Formula, Space group, Case, Functional, Remark, Computed VBM–CBM gap [eV], experiment
MoNi3Ge2Si2, Pm, on the lattice of CoNi3Ge2Si2, GGA-PBEsol, -, 0.0, -
ordered Sn0.5Ge0.5O2, Cmmm, -, HSE03, -, 2.1, -
SnMgTe2, P-6m2, at 1 GPa, HSE06 hybrid DFT, "doubtful: the step to a band edge, which was taken from another method's bands, may not hold here", 0.0, -
CoFe, Amm2, -, revPBE, -, 0.0, "CoFe (phase not stated): band gap 0 eV (metallic, no gap)"
ordered TiSe0.5Te1.5, P3m1, -, r2SCAN meta-GGA, -, 0.0, -
Ga3O4, Fd-3m, on the lattice of Co3O4, DFT-LDA, -, 0.0, -
berlinite (AlPO4), P3121, -, HSE06@PBE, -, 7.7, AlPO4 (phase not stated): optical gap 8.1 eV
alumotantite (aluminium tantalate), -, "(100) plane strained biaxially by -3%, remaining dimensions unchanged", HSE06@PBE, "doubtful: the k-points may have missed a band edge, or a crossing of bands", 5.4, -
IrCo2, C2/c, -, GGA-PBE, -, 0.0, -
SrAl2HfO6, R32, at 16 GPa, mBJ, -, 5.4, -
HfSnS4, Imma, -1.5% (010) biaxial strain, PBE0@PBE, -, 1.5, -
Ag3CuS2, Ibam, -, HSE06 hybrid DFT, -, 1.7, "Ag3CuS2 (tetragonal, I41/amd): band gap 1.05 eV (298 K, direct, approximate value)"
Si5C3, Pm, at a pressure of 12 GPa, GGA-PBEsol, -, 0.0, -
HfSn2GeO8, Pmmm, -, PBE0@PBE, -, 3.8, -
PbGeCSe, P3m1, constrained to the PbSnCSe lattice, rev-vdW-DF2, -, 0.0, -
ordered FeSn0.25Ge1.75, Amm2, -1% (100) biaxial strain, GGA-PBE, -, 0.0, -